First-principles data

crystal  space group  case  theory  remark  result
monoclinic zirconia  P2₁/c  pair made of fluorine incorporated on the oxygen sublattice and gallium incorporated on the zirconium sublattice (FO–GaZr), charge +1, spin 1/2, on the O site with 3 Zr at a mean 2.09 Å, about C1 symmetry, nucleus: O with 3 Zr at 2.04 to 2.19 Å, 2.8 Å from the atom with the most spin  PBEsol on HSE06 geometries  a lower, rearranged state exists  ¹⁷O isotropic hyperfine coupling constant -4.71 MHz; A_dip(¹⁷O) (A∥ = A_iso + 2A_dip) -9.38 MHz; atomic spin population (Voronoi partitioning) 0.059 electrons
monoclinic hafnium oxide  -  pair made of lutetium incorporated on the hafnium sublattice and yttrium incorporated on the hafnium sublattice (LuHf–YHf), charge -1, spin 1/2, about C1 symmetry, nucleus: O with 2 Hf at 1.99 to 2.11 Å and 1 Y at 2.17 Å, 2.92 Å from the atom with the most spin  DD-PBE0 on HSE06 geometries  this charge is never the stable one  ¹⁷O isotropic hyperfine coupling constant -5.36 MHz; A_dip(¹⁷O) (A∥ = A_iso + 2A_dip) -4.83 MHz; oxygen-17 quadrupole coupling constant (QCC) -1.11 MHz; atomic spin population (Voronoi partitioning) 0.026 electrons
magnesium oxide (MgO)  Fm3̄m  hafnium incorporated on the magnesium sublattice (HfMg), charge 0, spin 1, about C2h symmetry, nucleus: O with 6 Mg at 2.10 to 2.11 Å, 3.64 Å from the atom with the most spin, mean of 4 alike  DD-PBE0 on HSE06 geometries  -  ¹⁷O isotropic hyperfine coupling constant -4.60 MHz; A_dip(¹⁷O) (A∥ = A_iso + 2A_dip) -0.41 MHz; oxygen-17 quadrupole coupling constant (QCC) 0.18 MHz; atomic spin population (Voronoi partitioning) 0.008 electrons
cubic Y2O3  Ia-3  F on O's site next to N on O's site, charge +1, spin 1/2, about C1 symmetry, nucleus: O with 4 Y at 2.26 to 2.35 Å, 3.02 Å from the atom with the most spin  DD-PBE0 on HSE06 geometries  -  ¹⁷O isotropic hyperfine coupling constant -9.84 MHz; A_dip(¹⁷O) (A∥ = A_iso + 2A_dip) -5.15 MHz; oxygen-17 quadrupole coupling constant (QCC) 0.68 MHz; atomic spin population (Voronoi partitioning) 0.030 electrons
HZO (HfZrO₄)  Pc  pair made of magnesium incorporated on the hafnium sublattice and strontium incorporated on the hafnium sublattice (MgHf–SrHf), polar orthorhombic phase, Hf and Zr in alternate (001) planes, charge -1, spin 1/2, about C1 symmetry, nucleus: O with 1 O at 1.33 Å, 1 Mg at 2.04 Å, 1 Sr at 2.42 Å and 1 Zr at 2.50 Å, 1.33 Å from the atom with the most spin  r2SCAN on HSE06 geometries  this charge is never the stable one; in a test radical the isotropic part was over 25% off the all-electron value  ¹⁷O isotropic hyperfine coupling constant -59.9 MHz; A_dip(¹⁷O) (A∥ = A_iso + 2A_dip) -76.2 MHz
bixbyite In2O3  Ia-3  Hf on In's site next to Zn on In's site, charge +1, spin 1/2, on the In site with 6 O at a mean 2.19 Å and the In site with 6 O at a mean 2.19 Å, about C1 symmetry, nucleus: O with 1 Zn at 2.06 Å and 3 In at 2.24 to 2.34 Å, 2.6 Å from the atom with the most spin  PBEsol on HSE06 geometries  a lower, rearranged state exists  ¹⁷O isotropic hyperfine coupling constant -26.2 MHz; A_dip(¹⁷O) (A∥ = A_iso + 2A_dip) -42.9 MHz; oxygen-17 quadrupole coupling constant (QCC) -5.18 MHz; atomic spin population (Voronoi partitioning) 0.281 electrons
sapphire (alumina)  -  pair made of gallium incorporated on the aluminum sublattice and an aluminum monovacancy (GaAl–VAl), charge 0, spin 3/2, about C1 symmetry, nucleus: O with 3 Al at 1.86 to 1.93 Å, 3.28 Å from the atom with the most spin  PBEsol on HSE06 geometries  a state with opposed spins is lower; the ground state is unsure  ¹⁷O isotropic hyperfine coupling constant -8.65 MHz; A_dip(¹⁷O) (A∥ = A_iso + 2A_dip) -30.2 MHz; oxygen-17 quadrupole coupling constant (QCC) -8.70 MHz; atomic spin population (Voronoi partitioning) 0.589 electrons
α-quartz silica  P3₂21  pair made of aluminum incorporated on the silicon sublattice and the sodium interstitial (Al_Si–Naᵢ), charge +1, spin 1/2, about C1 symmetry, nucleus: O with 2 Si at 1.60 to 1.63 Å, 2.57 Å from the atom with the most spin  PBEsol on HSE06 geometries  HSE06, which gave the structure, may spread the hole too far  ¹⁷O isotropic hyperfine coupling constant -6.58 MHz; A_dip(¹⁷O) (A∥ = A_iso + 2A_dip) -13.4 MHz; oxygen-17 quadrupole coupling constant (QCC) -4.55 MHz; atomic spin population (Voronoi partitioning) 0.082 electrons
β-gallium oxide  C2/m  pair made of lithium incorporated on the gallium sublattice and an oxygen monovacancy (LiGa–VO), charge -1, spin 1/2, on the O site with 3 Ga at a mean 1.91 Å and the Ga site with 6 O at a mean 2.00 Å, about C1 symmetry, nucleus: O with 3 Ga at 1.84 to 1.94 Å, 1.86 Å from the atom with the most spin  PBEsol on HSE06 geometries  this charge is never the stable one  ¹⁷O isotropic hyperfine coupling constant -52.1 MHz; A_dip(¹⁷O) (A∥ = A_iso + 2A_dip) -11.4 MHz; oxygen-17 quadrupole coupling constant (QCC) 6.55 MHz; atomic spin population (Voronoi partitioning) 0.073 electrons
hexagonal lanthanum oxide  P3̄m1  pair made of aluminum incorporated on the lanthanum sublattice and yttrium incorporated on the lanthanum sublattice (AlLa–YLa), charge +1, spin 1/2, about C1 symmetry, nucleus: O with 1 O at 2.47 Å, 1 Y at 2.47 Å and 4 La at 2.58 to 3.17 Å, with the most spin  HSE06  a lower, rearranged state exists  ¹⁷O isotropic hyperfine coupling constant -43.0 MHz; A_dip(¹⁷O) (A∥ = A_iso + 2A_dip) -114 MHz; oxygen-17 quadrupole coupling constant (QCC) -13.5 MHz; η 0.06; atomic spin population (Voronoi partitioning) 0.779 electrons; N_s↑ − N_s↓ in the atom's PAW sphere 0.011 electrons
zircon-type hafnium silicate  -  pair made of antisite silicon on the hafnium sublattice and yttrium incorporated on the hafnium sublattice (SiHf–YHf), charge 0, spin 1/2, about Cs symmetry, nucleus: O with 1 Si at 1.70 Å and 1 Y at 2.50 Å, with the most spin  PBEsol on HSE06 geometries  a lower, rearranged state exists  ¹⁷O isotropic hyperfine coupling constant -19.2 MHz; A_dip(¹⁷O) (A∥ = A_iso + 2A_dip) -84.3 MHz; oxygen-17 quadrupole coupling constant (QCC) -8.38 MHz; atomic spin population (Voronoi partitioning) 0.580 electrons
zirconium silicate (ZrSiO₄)  I4₁/amd  pair made of nitrogen incorporated on the oxygen sublattice and an oxygen monovacancy (NO–VO), charge 0, spin 1/2, about Cs symmetry, nucleus: O with 1 Si at 1.63 Å and 2 Zr at 2.13 to 2.26 Å, 1.63 Å from the atom with the most spin, mean of 2 alike  HSE06  this charge is never the stable one  ¹⁷O isotropic hyperfine coupling constant -24.0 MHz; A_dip(¹⁷O) (A∥ = A_iso + 2A_dip) -6.66 MHz; oxygen-17 quadrupole coupling constant (QCC) -2.86 MHz; η 0.79; atomic spin population (Voronoi partitioning) 0.042 electrons; N_s↑ − N_s↓ in the atom's PAW sphere 0.003 electrons